Computed values

When the reaction Si(HCOO)3* + HCOOH(g) → Si(HCOO)4* + H* (on O) at a top Si atom (originally bonded to 4 O) on amorphous SiO2 with 1.4 free OH per nm² (1.45 nm² cell) is calculated with rev-vdW-DF2//r2SCAN+rVV10 (remark: not checked against measurements; a state is an ion pair, not a neutral adsorbed molecule; a state may be metastable; another Si also takes a fifth neighbour, which the equation doesn't show; one patch of a glass that a learned potential made; the site is in a strained three-membered ring; the surface is metastable, as it has a lower form), the reaction energy of the ligand's uptake is -0.81 eV.